Simulation summary

| crystal | system | functional | remark | mean static electronic polarizability ⟨α⟩ [Å3] |
|---|---|---|---|---|
| gaseous InMe(hfac) | name: (hexafluoroacetylacetonato)(methyl)indium | ωB97M-V without VV10//ωB97X-D3(BJ) | not checked against measurements | 19.4 |
| gaseous Ti(O)H | name: hydridooxotitanium | ωB97M-V without VV10//ωB97X-D3(BJ) | not checked against measurements | 6.98 |
| gaseous GeClBr | name: bromochlorogermylene | ωB97M-V without VV10//ωB97X-D3(BJ) | not checked against measurements | 10.3 |
| gaseous TiCpF2 | name: (cyclopentadienyl)difluorotitanium | ωB97M-V without VV10//ωB97X-D3(BJ) | not checked against measurements | 11.9 |
| gaseous BH2(OMe) | name: methoxyborane | ωB97M-V without VV10//ωB97X-D3(BJ) | not checked against measurements | 5.04 |
| gaseous V(O)Me | name: methyloxovanadium | ωB97M-V without VV10//ωB97X-D3(BJ) | not checked against measurements | 8.34 |
| gaseous Te2 | name: ditellurium | ωB97M-V without VV10//ωB97X-D3(BJ) | not checked against measurements | 12.9 |
| gaseous LaCl2(SMe) | name: dichloro(methanethiolato)lanthanum | ωB97M-V without VV10//ωB97X-D3(BJ) | not checked against measurements | 16.2 |